DFT results

1. Sc₂PtGa₃ in P3m1: r2SCAN meta-GGA magnetic moment 0.00 Bohr magnetons per atom
2. Pb₂YOF₅ in Imm2: DFT (PBEsol) magnetic moment 0.00 Bohr magnetons per atom
3. (NO2)ClF4 in C2/m: r2SCAN+D4 magnetic moment 0.00 Bohr magnetons per atom
4. LiAl(CN₂)₂ in C222: rev-vdW-DF2 magnetic moment 0.00 Bohr magnetons per atom
5. MgTi₄N₅ in Immm: r2SCAN meta-GGA magnetic moment 0.00 Bohr magnetons per atom
6. FeNiSi₄ in P4/mmm: r2SCAN meta-GGA magnetic moment 0.00 Bohr magnetons per atom
7. ReTcZn in I4mm: r2SCAN meta-GGA magnetic moment 0.00 Bohr magnetons per atom
8. KTaTe₃ in P6₃/mmc: r2SCAN+rVV10 magnetic moment 0.00 Bohr magnetons per atom
9. BeAs2O6 in C2: r2SCAN meta-GGA magnetic moment 0.00 Bohr magnetons per atom
10. Cs₂CaSnF₆ in Fm-3m: r2SCAN meta-GGA magnetic moment 0.00 Bohr magnetons per atom
11. Li₂GeF₆ in Fm-3m: HSE06 hybrid DFT magnetic moment 0.00 Bohr magnetons per atom
12. ThBe2Si2 in I4/mmm: r2SCAN+rVV10 magnetic moment 0.00 Bohr magnetons per atom
13. ZnBN in P-6m2: r2SCAN+rVV10 magnetic moment 0.00 Bohr magnetons per atom
14. BaCoIO6 in P312: r2SCAN meta-GGA magnetic moment 0.00 Bohr magnetons per atom
15. VGa₄ in Im-3m: DFT (PBEsol) (remark: the magnetic order is undecided) magnetic moment 0.00 Bohr magnetons per atom
16. AcSb₂O₄I in C2/m: r2SCAN+rVV10 magnetic moment 0.00 Bohr magnetons per atom
17. beta-TeO2 in Pbca: r2SCAN+D4 magnetic moment 0.00 Bohr magnetons per atom
18. ScPtZn in Pnma: r2SCAN+rVV10 magnetic moment 0.00 Bohr magnetons per atom
19. PbHfS₃ in Pnma: r2SCAN+rVV10 magnetic moment 0.00 Bohr magnetons per atom
20. Zr₃Cu₃Sb₄ in I-43d: r2SCAN meta-GGA (remark: the magnetic order is undecided) magnetic moment 0.03 Bohr magnetons per atom
21. SmMgCuAs2 in P63mc: r2SCAN meta-GGA (remark: 4f moments left out) magnetic moment 0.00 Bohr magnetons per atom
22. NaPbLaCl₆ in P3: r2SCAN+rVV10 magnetic moment 0.00 Bohr magnetons per atom
23. NaZnP in P6₃/mmc: LAK magnetic moment 0.00 Bohr magnetons per atom
24. NaNiAsH in P-6m2: r2SCAN meta-GGA magnetic moment 0.00 Bohr magnetons per atom
25. BiClF2 in R3m: r2SCAN+rVV10 magnetic moment 0.00 Bohr magnetons per atom
26. Lu₂Ir₂Be in Immm: DFT (PBEsol) magnetic moment 0.00 Bohr magnetons per atom
27. WCrMnAl in F-43m: DFT (PBE) magnetic moment 0.50 Bohr magnetons per atom
28. Ca4Mg2N3 in P-3m1: r2SCAN meta-GGA magnetic moment 0.00 Bohr magnetons per atom
29. NbB₂ in I4₁/amd: DFT (PBEsol) magnetic moment 0.00 Bohr magnetons per atom
30. LaReSi in P4/nmm: DFT (PBEsol) magnetic moment 0.00 Bohr magnetons per atom
31. Pb₃(AsO₄)₂ in P2₁/c: r2SCAN+rVV10 magnetic moment 0.00 Bohr magnetons per atom
32. InSnI3 in R-3: r2SCAN+rVV10 magnetic moment 0.00 Bohr magnetons per atom